DFT results

Compound  System  Functional  Remark  Result
amorphous organosilicate dielectric (SiCOH) averaging 0.67 methyl groups per silicon atom (simulated as Si27C18O45H54)  reaction Si-CH3 + HCl → Si-Cl + CH4 of one molecule with one Si-CH3 bond, at one 1.85 Å bond picked for a low product, with the attacked Si bonded to 3 O and 1 C, and the leaving C to 3 H and 1 Si at angles of 111°, 111° and 111° to the bond, before the molecule comes  r2SCAN+rVV10  the glass is a bond-switching model  net Bader charge of the silicon atom under attack 3.16 e; Bader charge on the leaving C atom -0.72 e
P2O5-SiO2 glass with an atomic ratio Si:P of 8:1 (model composition Si32P4O74)  reaction Si-O + HCl → Si-Cl + H-O of one molecule with one Si-O bond, at one 1.63 Å bond picked for a low product, with the attacked Si bonded to 4 O, and the leaving O to 2 Si at an angle of 137° to the bond, in the product  r2SCAN+rVV10  the glass is a bond-switching model  net Bader charge of the silicon atom under attack 3.20 e; Bader charge on the leaving O atom -1.47 e; net atomic charge of the molecule's Cl from Bader analysis -0.75 e; partial charge (Bader) on the transferred H 0.66 e
hydrogenated amorphous silicon carbonitride (SiCN:H) with 39% H (modelled as Si36N22C28H54)  reaction Si-H + HF → Si-F + H2 of one molecule with one Si-H bond, at one 1.49 Å bond picked as typical, with the attacked Si bonded to 1 H and 3 C, and the leaving H to 1 Si, in the product  r2SCAN+rVV10  the glass is a bond-switching model  net Bader charge of the silicon atom under attack 2.92 e; net atomic charge of the molecule's F from Bader analysis -0.87 e
amorphous SiBCN containing 8 atomic percent hydrogen (modeled as Si28B24N54C8H10)  reaction Si-C + H2 → Si-H + H-C of one molecule with one Si-C bond, one representative bond, no molecule present yet, d(Si–C) = 1.9 Å, attacked Si bound to 3 N + 1 C, leaving C to 2 B + 2 Si, angles to the bond at C = 99°, 107°, 119°  r2SCAN+rVV10  the glass is a bond-switching model  net Bader charge of the silicon atom under attack 3.00 e; Bader charge on the leaving C atom -2.74 e
SiN:H (amorphous, H content 20 at.%, model Si44N62H26)  reaction Si-H + HBr → Si-Br + H2 of one molecule with one Si-H bond, at one 1.48 Å bond picked for a low transition state, with the attacked Si bonded to H at 1.48, N at 1.72, N at 1.73 and N at 1.75 Å, and the leaving H to 1 Si, before the molecule comes  r2SCAN+rVV10  the glass is a bond-switching model  net Bader charge of the silicon atom under attack 3.00 e; Bader charge on the leaving H atom -0.68 e
OSG (SiCOH) with one methyl group per Si atom (modeled as Si22C22O33H66)  reaction Si-O + HF → Si-F + H-O of one molecule with one Si-O bond, at one 1.63 Å bond picked for a low product, with the attacked Si bonded to 3 O and 1 C, and the leaving O to 2 Si at an angle of 135° to the bond, before the molecule comes  r2SCAN+rVV10  the glass is a bond-switching model  net Bader charge of the silicon atom under attack 3.15 e; Bader charge on the leaving O atom -1.64 e
amorphous Si40C44H60 (SiC:H, [H] = 42 at.%)  reaction Si-Si + HF → Si-F + H-Si of one molecule with one Si-Si bond, at one 2.4 Å bond picked as typical, with the attacked Si bonded to 1 H, 1 C and 2 Si, and the leaving Si to 3 C and 1 Si at angles of 89°, 111° and 119° to the bond, with the molecule beside it, before it reacts  r2SCAN+rVV10  the glass is a bond-switching model  net Bader charge of the silicon atom under attack 1.06 e; Bader charge on the leaving Si atom 2.19 e; net atomic charge of the molecule's F from Bader analysis -0.78 e; partial charge (Bader) on the transferred H 0.71 e
Si2N2O (amorphous)  reaction Si-O + H2O → Si-OH + H-O of one molecule with one Si-O bond, for a single Si–O bond of 1.64 Å chosen as representative, the attacked Si having 1 O and 3 N nearest neighbours and the leaving O having 2 Si subtending 128°, molecule adjacent prior to reaction  r2SCAN+rVV10  a learned potential made the glass  net Bader charge of the silicon atom under attack 3.13 e; Bader charge on the leaving O atom -1.64 e; net atomic charge of the molecule's O from Bader analysis -1.24 e; partial charge (Bader) on the transferred H 0.61 e